Computed values

We ran PBEsol on rescaled r2SCAN geometries on the substitutional Mn-Si pair (both on Cu sites) in Cu (Fm$\bar{3}$m, No. 225) (supercell of 108 sites, pair distance 3.59 Å, ideal sites 3.57 Å apart, 4 shared host neighbours) (remark: the same calculation in r2SCAN missed its lab check on indium's pairs in Cu and Ag) and found that its binding energy of the complex (positive if association is favoured) is -0.005 eV.

When a lone F atom on free-standing monolayer h-BN with a four-atom defect hole consisting of one B site and its three neighbouring sites is calculated with RPBE-D3(0) on r2SCAN+rVV10 geometries (remark: barely checked against measurements), the E(host) + E(free atom) − E(host + atom) at the lowest-energy site is 3.76 eV, the formation energy at the deepest site with ½ F$_{2}$ as reference is -2.78 eV and the deepest-site energy referenced to an adatom on the defect-free sheet is -1.96 eV.

When the C-F pair, with C interstitial and F substituting off-center for Mo, in Mo (Im$\bar{3}$m, No. 229) (supercell, N$_{sites}$ = 108) is calculated with r2SCAN (remark: not checked against measurements; may include binding to the vacancy beside F; the interaction reaches far, so further shells and periodic images may matter), the E$_{b}$ of the most stable configuration found (E$_{b}$ > 0 for attraction) is 1.535 eV.

When interstitial O paired with Ta substituting for Nb in Nb (Im$\bar{3}$m, No. 229) (supercell of 108 sites, pair distance 2.24 Å, 4 shared host neighbours, O with 5 neighbouring Nb) is calculated with RPBE on rescaled r2SCAN geometries (remark: not checked against measurements), the binding energy of the complex (positive if association is favoured) is -0.069 eV.

When one N atom on free-standing graphene with a divacancy whose 4 rim atoms each carry one H is calculated with RPBE-D3(0) on r2SCAN+rVV10 geometries (remark: barely checked against measurements; a lower state that displaces an atom of the sheet isn't counted), the E(host) + E(free atom) − E(host + atom) at the lowest-energy site is 1.60 eV, the formation energy at the deepest site with ½ N$_{2}$ as reference is 3.43 eV and the deepest-site energy referenced to an adatom on the defect-free sheet is -0.94 eV.

We ran PBEsol on rescaled r2SCAN geometries on the H-O interstitial pair in RuAl (Pm$\bar{3}$m, No. 221) (CsCl prototype, 108-site supercell, pair distance 2.65 Å, 1 common host neighbour, H coordinated by 2 Ru and 2 Al, O by 2 Al and 2 Ru) (remark: not checked against measurements) and found that its binding energy of the complex (positive if association is favoured) is -0.048 eV.

We ran RPBE-D3(0) on r2SCAN+rVV10 geometries on one sulfur atom on free-standing monolayer hexagonal BN with a six-atom pore (one missing hexagon) (remark: barely checked against measurements) and found that its E(host) + E(free atom) − E(host + atom) at the lowest-energy site is 5.77 eV and its deepest-site energy referenced to an adatom on the defect-free sheet is -5.05 eV.

When interstitial O paired with Ti substituting for Al in Al (Fm$\bar{3}$m, No. 225) (supercell of 108 sites, pair distance 3.48 Å, 2 shared host neighbours, O with 4 neighbouring Al) is calculated with PBEsol on rescaled r2SCAN geometries (remark: not checked against measurements; the interaction reaches far, so further shells and periodic images may matter), the binding energy of the complex (positive if association is favoured) is -0.068 eV.

We ran rev-vdW-DF2 on r2SCAN+rVV10 geometries on one Cl atom on free-standing monolayer h-BN with a six-atom pore (one ring) whose 6 edge atoms are each terminated by one H (remark: barely checked against measurements) and found that its E(host) + E(free atom) − E(host + atom) at the lowest-energy site is 0.91 eV, its formation energy at the deepest site with ½ Cl$_{2}$ as reference is 0.51 eV and its deepest-site energy referenced to an adatom on the defect-free sheet is -0.17 eV.

When one H atom on free-standing graphene with a Stone-Wales defect is calculated with RPBE-D3(0) on r2SCAN+rVV10 geometries (remark: barely checked against measurements), the E(host) + E(free atom) − E(host + atom) at the lowest-energy site is 1.87 eV, the formation energy at the deepest site with ½ H$_{2}$ as reference is 0.41 eV and the deepest-site energy referenced to an adatom on the defect-free sheet is -1.04 eV.

When the C-F pair (interstitial C and F off-centre on a vacant Ru site) in Ru (P63/mmc) (96-site supercell, 2.36 Å apart, sharing no host neighbours, C beside 5 Ru, F beside 3 Ru) is calculated with r2SCAN (remark: not checked against measurements; may include binding to the vacancy beside F; the interaction reaches far, so further shells and periodic images may matter), the binding energy of the complex (positive if association is favoured) is 0.877 eV.

When the C-F pair, with C interstitial and F substituting off-center for Rh, in Rh (Fm$\bar{3}$m, No. 225) (108-site supercell, C–F distance 4.62 Å, no shared host neighbors, C coordinated by 6 Rh and F by 3 Rh) is calculated with PBEsol on rescaled r2SCAN geometries (remark: not checked against measurements; may include binding to the vacancy beside F), the binding energy of the complex (positive if association is favoured) is 0.056 eV.

When one B guest atom on free-standing monolayer h-BN containing a four-atom pore (one N site and its three neighbours) with 6 rim O substituents is calculated with HSE06-D3(BJ) on r2SCAN+rVV10 geometries (remark: barely checked against measurements), the E(host) + E(free atom) − E(host + atom) at the lowest-energy site is 2.43 eV and the deepest-site energy referenced to an adatom on the defect-free sheet is -1.84 eV.

We ran PBEsol on rescaled r2SCAN geometries on the O-O pair (O off-centre on a vacant Ni site) in NiSi (Pnma) (MnP type structure, 96-site supercell, 2.50 Å apart, on lattice sites 2.65 Å apart, sharing no host neighbours, each O beside 3 Si) (remark: not checked against measurements; may include binding to the vacancy beside O) and found that its binding energy of the complex (positive if association is favoured) is 1.529 eV.

We ran HSE06+rVV10 on r2SCAN+rVV10 geometries on single V atom on free-standing ML 1T-PtS$_{2}$ with a top-bottom S vacancy pair at the shortest possible separation (remark: the same calculation in r2SCAN+rVV10 missed its lab check; the empty opening is metastable; a lower state that displaces an atom of the sheet isn't counted) and found that its depth of the deepest binding site below the free-atom energy (positive if bound) is 4.72 eV.